Calculated properties

At the LAK on r2SCAN geometries level, an In atom (bonded to 6 O at 2.05 to 2.26 Å) in amorphous In-Ga-Zn-O (In:Ga:Zn = 1:2:1) (defect-free quenched configuration #1) (remark: such values missed their lab check, which had only other elements; a learned potential made the glass) shows a C_Q (e²qQ/h) of ¹¹⁵In of -205 MHz.
At the ωB97X-D3(BJ) level, gaseous ZnEt2(NHMe2) (name: (dimethylamine)diethylzinc) shows a Hirshfeld charge on Zn of 0.41 e, a sum of Hirshfeld atomic charges within each ethyl group of -0.29 e and a Hirshfeld charge on the dimethylamine ligand of 0.18 e.
According to r2SCAN, an In atom (bonded to 6 O at 2.08 to 2.38 Å) in In2O3 (amorphous) (defect-free quenched configuration #3) (remark: such values missed their lab check, which had only other elements; a learned potential made the glass) has a C_Q (e²qQ/h) of ¹¹⁵In of -122 MHz and a η_Q of 0.56.
At the r2SCAN+rVV10 level, the reaction Al-O + HCl → Al-Cl + H-O of one molecule with one Al-O bond in amorphous phase of Al2O3 (for one 1.79 Å Al–O linkage taken as typical, its attacked Al starting with 4 bonds to O and its outgoing O with 3 to Al at 125° and 134° to the linkage, once the molecule has reacted) (remark: a learned potential made the glass; other bonds change too; the molecule falls apart with no barrier) shows a distance between the attacked Al and the leaving O of 2.33 Å, an Al–Cl_mol distance at the attacked Al of 2.24 Å, a distance between the attacking molecule's chlorine and the transferring hydrogen of 2.43 Å and a distance d(O–H) between the leaving and transferred atoms of 0.99 Å.
According to HSE06, an Ir interstitial defect in Si (charge 0, spin 1/2, about Cs symmetry, nucleus: Si with 4 Si at 2.35 to 2.37 Å, 3.8 Å from the atom with the most spin, mean of 2 alike) has an atomic spin population (Voronoi partitioning) of 0.015 electrons, a PAW-sphere s spin population of the atom of 0.002 electrons and a l = 1 component of the spin population in the atom's PAW sphere of 0.006 electrons.
At the r2SCAN+rVV10 level, the polar Pca2₁ phase of Hf0.5Zr0.5O2 with 3.12 cat.% Be and compensating vacancies on 1.56% of O sites ((001)-oriented film, ε = -2% (biaxial), one Zr16Hf15BeO63 special quasirandom structure, monodomain, x1 along the long cell axis, x3 along P referenced to fluorite) (remark: not checked against measurements) shows an e31 of -0.80 C m⁻², an e32 of -1.77 C m⁻², an e15 of -0.06 C m⁻² and an e24 of 0.81 C m⁻².
At the LAK on r2SCAN geometries level, a Ga atom (bonded to 4 O; 3.73 Å from the defect) at interstitial H (charge -1; as a hydroxyl; nearest metals Ga at 2.4 Å, Ga at 2.5 Å, Zn at 2.5 Å, Ga at 2.8 Å and In at 2.8 Å) in amorphous InGaZnO4 quenched at 3 K/ps (remark: such values missed their lab check; a learned potential made the glass; the structure isn't a minimum in HSE06; metals trap two of the electrons, and in HSE06 such forms are almost never as stable as charge +1; includes a lasting rearrangement of the glass) shows a ⁷¹Ga NMR quadrupolar coupling parameter C_Q of 10.7 MHz.
According to PBE0-D3(BJ)//ωB97X-D3(BJ), the gas-phase dissociative electron attachment e⁻ + InMe2(NiPr2) → InMe(NiPr2)⁻ + CH3 (remark: not checked against measurements) has a thermochemical threshold at 0 K of 1.11 eV.
According to r2SCAN-D4/SMD//B3LYP-D4, the aqueous oxidation of the Si-H bond of Si(SiH3)(PH2)(OH)-H (a cluster model of silicon with phosphorus) by H2O2 (explicit solvation by 3 extra waters, 1 molar etchant, oxidation in more than one elementary step) (remark: this method missed its lab check) has an overall free-energy barrier ΔG‡ (25 °C, largest climb from the reactants or any earlier minimum) of 65.3 kJ mol⁻¹ and a common logarithm of the transition-state theory (TST) rate per bond per second in 1 molar etchant at 25 °C of 1.3.
According to r2SCAN, B at the Cu/TiN coincidence phase boundary with (111) planes facing each other and N-terminated TiN (substituting for Cu 0.4 Å from the interface plane, towards the TiN, one solute atom per 0.66 nm², matched at 4:3 surface cells, rotated by 30°, TiN strained by -2.4% and -2.4%) (remark: not checked against measurements; an idealized interface, with no sites tried inside the TiN; the solute relaxes over 1 Å off that site) has an E_seg vs. interstitial solute in bulk Cu (E_seg < 0: segregation favored) of -1.48 eV.
At the rev-vdW-DF2 level, MoF5 (C2/m) (remark: has imaginary modes; open d shells are described poorly without a U; only collinear orders in a small cell were searched) shows a total magnetic moment per formula unit of 0.00 μB and a maximum local moment m_max of 0.71 μB.
At the harmonic transition-state theory on RPBE//rev-vdW-DF2 level, the reaction CF3C(O)2CHC(CF3)O* → hfac* + O* on Ir(111) (hfac: hexafluoroacetylacetonate) shows a decadic logarithm of the forward rate coefficient in s⁻¹ at 200 °C of 2.7, a decadic logarithm of the forward rate coefficient in s⁻¹ at 300 °C of 4.5, a decadic logarithm of the forward rate coefficient in s⁻¹ at 400 °C of 5.8 and a log10 of the reverse rate constant in s⁻¹ at 300 °C, per site at unit coverages of 6.0.